When the reaction Ru(C6H6)* → Ru(cyclo[CCHCHCHCHCH])* + H* on Al-terminated RuAl(100) is calculated with RPBE//rev-vdW-DF2 (remark: this method puts whole depositions too far uphill), the reaction energy (each species adsorbed separately) is 1.08 eV.